hybrid DFT (HSE06) predicts that interstitial C at the interfaces of SiO2 with both polar surfaces of 4H-SiC (0.5 Å into 4H-SiC from interface 1 (Si-face (0001), SiO2/4H-SiC), 2 C + 1 Si bonds at q = +2, 1 C + 3 Si bonds at q = -2) (remark: one site in one model; a lower state of another sort isn't counted; this method missed its lab check; includes rebonding) has a Franck–Condon level for 0 → -1 above the valence band top of 4H-SiC of 3.26 eV, an E_relax after vertical transition (0 → -1) of 0.89 eV, a Franck–Condon level for -1 → 0 above the valence band top of 4H-SiC of 1.45 eV, an E_relax after vertical transition (-1 → 0) of 0.93 eV and a mass-weighted structural difference between the equilibrium geometries in charge states 0 and -1 of 2.8 amu^½ Å.